amorphous As38Ge13Se49 by r2SCAN with HSE06's shift (remark: a learned potential made the glass; this method failed a lab check: Tauc gap, between like materials) → calculated Tauc gap 1.394 eV